First-principles data

ScTiCo2 in P4/mmm by PET-OMat-S (machine-learned potential) => second-order elastic constant C$_{44}$ 56.58 GPa, polycrystalline Poisson's ratio ν (Hill average) 0.326, polycrystalline longitudinal sound velocity 5.675 km s⁻¹, polycrystalline transverse sound velocity 2.884 km s⁻¹, Debye temperature (elastic) 397.0 K
Pb$_{3}$SnO$_{6}$ in R$\bar{3}$, no. 148 by MACE-MPA-0 (machine-learned potential) => second-order elastic constant C$_{44}$ 45.37 GPa, polycrystalline Poisson's ratio ν (Hill average) 0.277, polycrystalline longitudinal sound velocity 4.148 km s⁻¹, polycrystalline transverse sound velocity 2.304 km s⁻¹, Debye temperature (elastic) 309.3 K
MgRuCoGe in F-43m by DFT-PBEsol => second-order elastic constant C$_{44}$ 89.36 GPa, polycrystalline Poisson's ratio ν (Hill average) 0.295, polycrystalline longitudinal sound velocity 5.978 km s⁻¹, polycrystalline transverse sound velocity 3.224 km s⁻¹, Debye temperature (elastic) 457.7 K
La6GaSb2 in P-62m by SevenNet-l3i5 (machine-learned potential) => second-order elastic constant C$_{44}$ 16.71 GPa, polycrystalline Poisson's ratio ν (Hill average) 0.388, polycrystalline longitudinal sound velocity 3.406 km s⁻¹, polycrystalline transverse sound velocity 1.455 km s⁻¹, Debye temperature (elastic) 153.3 K
TiRh$_{2}$Al in I4/mmm, no. 139 by PET-MAD-S 1.6 (machine-learned potential) => second-order elastic constant C$_{44}$ 87.89 GPa, polycrystalline Poisson's ratio ν (Hill average) 0.342, polycrystalline longitudinal sound velocity 5.774 km s⁻¹, polycrystalline transverse sound velocity 2.832 km s⁻¹, Debye temperature (elastic) 392.1 K
ordered Hg$_{0.4}$Zn$_{0.6}$Se$_{0.2}$Te$_{0.8}$ in R3m, no. 160 by Stillinger-Weber (force field) => second-order elastic constant C$_{44}$ 16.95 GPa, polycrystalline Poisson's ratio ν (Hill average) 0.334, polycrystalline longitudinal sound velocity 3.341 km s⁻¹, polycrystalline transverse sound velocity 1.668 km s⁻¹, Debye temperature (elastic) 180.7 K
SrPd2In in R-3m by SevenNet-0 (machine-learned potential) => second-order elastic constant C$_{44}$ 15.75 GPa, polycrystalline Poisson's ratio ν (Hill average) 0.331, polycrystalline longitudinal sound velocity 3.551 km s⁻¹, polycrystalline transverse sound velocity 1.787 km s⁻¹, Debye temperature (elastic) 205.6 K
Co$_{12}$NiPd$_{3}$ in P$\bar{6}$m2, no. 187 by PET-OMat-S (machine-learned potential) => second-order elastic constant C$_{44}$ 69.63 GPa, max. Γ phonon freq. (computed cell) 324.0 cm⁻¹, ΔH$_{mix}$ relative to Co$_{3}$Ni (P$\bar{6}$m2) and Co$_{3}$Pd (P$\bar{6}$m2) 0.917 meV/atom, polycrystalline Poisson's ratio ν (Hill average) 0.294, polycrystalline longitudinal sound velocity 5.509 km s⁻¹, polycrystalline transverse sound velocity 2.975 km s⁻¹
LaYMg$_{6}$ in P4/mmm, no. 123 by SevenNet-0 (machine-learned potential) => second-order elastic constant C$_{44}$ 19.60 GPa, max. Γ phonon freq. (computed cell) 203.3 cm⁻¹, polycrystalline Poisson's ratio ν (Hill average) 0.338, polycrystalline longitudinal sound velocity 4.330 km s⁻¹, polycrystalline transverse sound velocity 2.142 km s⁻¹, Debye temperature (elastic) 243.2 K
Ca$_{3}$TaNb$_{3}$N$_{8}$ in R$\bar{3}$m, no. 166 by PET-MAD-S 1.6 (machine-learned potential) => second-order elastic constant C$_{44}$ 105.1 GPa, polycrystalline Poisson's ratio ν (Hill average) 0.225
Ta$_{3}$Nb$_{4}$Mn in P4/mmm, no. 123 by SevenNet-0 (machine-learned potential) => second-order elastic constant C$_{44}$ 14.78 GPa, polycrystalline Poisson's ratio ν (Hill average) 0.450, polycrystalline longitudinal sound velocity 4.401 km s⁻¹, polycrystalline transverse sound velocity 1.333 km s⁻¹, Debye temperature (elastic) 174.6 K
Na$_{2}$TlPS$_{4}$ in I$\bar{4}$2m, no. 121 by PET-OMat-S (machine-learned potential) (remark: doubtful: the cell is unstable against strain in DFT) => second-order elastic constant C$_{44}$ 9.33 GPa, polycrystalline Poisson's ratio ν (Hill average) 0.390, polycrystalline longitudinal sound velocity 3.122 km s⁻¹, polycrystalline transverse sound velocity 1.326 km s⁻¹, Debye temperature (elastic) 151.0 K
ordered K$_{0.2}$Na$_{0.8}$I in I4/mmm, no. 139 by PET-MAD-S 1.6+D3(BJ) (machine-learned potential) => second-order elastic constant C$_{44}$ 7.59 GPa, polycrystalline Poisson's ratio ν (Hill average) 0.251, polycrystalline longitudinal sound velocity 2.963 km s⁻¹, polycrystalline transverse sound velocity 1.708 km s⁻¹, Debye temperature (elastic) 173.5 K
HfZr$_{3}$VN$_{5}$ in I4mm, no. 107 by MACE-MPA-0 (machine-learned potential) (remark: not the ground state) => second-order elastic constant C$_{44}$ 94.07 GPa, polycrystalline Poisson's ratio ν (Hill average) 0.296, polycrystalline longitudinal sound velocity 7.056 km s⁻¹, polycrystalline transverse sound velocity 3.798 km s⁻¹, Debye temperature (elastic) 557.3 K
LaBiO2Te in I4mm by MACE-MPA-0 (machine-learned potential) => second-order elastic constant C$_{44}$ 8.44 GPa, polycrystalline Poisson's ratio ν (Hill average) 0.362, polycrystalline longitudinal sound velocity 3.675 km s⁻¹, polycrystalline transverse sound velocity 1.707 km s⁻¹, Debye temperature (elastic) 205.5 K
Zr$_{3}$IrNi$_{2}$Zn$_{3}$ in P$\bar{6}$2m, no. 189 by SevenNet-l3i5 (machine-learned potential) => second-order elastic constant C$_{44}$ 50.31 GPa, polycrystalline Poisson's ratio ν (Hill average) 0.438, polycrystalline longitudinal sound velocity 4.171 km s⁻¹, polycrystalline transverse sound velocity 1.391 km s⁻¹, Debye temperature (elastic) 185.1 K
RbPbTlBr6 in P312 by PET-OMAD-S (machine-learned potential) => second-order elastic constant C$_{44}$ 6.09 GPa, polycrystalline Poisson's ratio ν (Hill average) 0.349, polycrystalline longitudinal sound velocity 1.907 km s⁻¹, polycrystalline transverse sound velocity 0.919 km s⁻¹, Debye temperature (elastic) 90.54 K
LaAg$_{2}$Sn$_{2}$ in P4/nmm, no. 129 by PET-OMAD-S (machine-learned potential) => second-order elastic constant C$_{44}$ 12.01 GPa, polycrystalline Poisson's ratio ν (Hill average) 0.402
Y$_{3}$CuAl$_{3}$Ge$_{2}$ in P$\bar{6}$2m, no. 189 by PET-OMAD-S (machine-learned potential) => second-order elastic constant C$_{44}$ 71.45 GPa, polycrystalline Poisson's ratio ν (Hill average) 0.268, polycrystalline longitudinal sound velocity 5.159 km s⁻¹, polycrystalline transverse sound velocity 2.903 km s⁻¹, Debye temperature (elastic) 359.7 K
ZnHg3S4 in P63mc by Stillinger-Weber (force field) => second-order elastic constant C$_{44}$ 18.85 GPa, max. Γ phonon freq. (computed cell) 416.0 cm⁻¹, ΔH$_{mix}$ relative to ZnS (P63mc) and HgS (P63mc) 8.51 meV/atom, polycrystalline Poisson's ratio ν (Hill average) 0.355, polycrystalline longitudinal sound velocity 3.735 km s⁻¹, polycrystalline transverse sound velocity 1.772 km s⁻¹
Ti6AlAs2 in P-62m by MACE-MPA-0 (machine-learned potential) => second-order elastic constant C$_{44}$ 90.69 GPa, polycrystalline Poisson's ratio ν (Hill average) 0.321
TiIr2Ga in I4/mmm by PET-MAD-S 1.6 (machine-learned potential) => second-order elastic constant C$_{44}$ 111.5 GPa, polycrystalline Poisson's ratio ν (Hill average) 0.284, polycrystalline longitudinal sound velocity 5.030 km s⁻¹, polycrystalline transverse sound velocity 2.765 km s⁻¹, Debye temperature (elastic) 377.4 K
LiScIrSb in F$\bar{4}$3m, no. 216 by DFT-PBEsol => second-order elastic constant C$_{44}$ 96.47 GPa, polycrystalline Poisson's ratio ν (Hill average) 0.278, polycrystalline longitudinal sound velocity 4.883 km s⁻¹, polycrystalline transverse sound velocity 2.709 km s⁻¹, Debye temperature (elastic) 355.0 K
PdAg4Zn5 in P4/mmm by MACE-MPA-0 (machine-learned potential) => second-order elastic constant C$_{44}$ 50.11 GPa, polycrystalline Poisson's ratio ν (Hill average) 0.393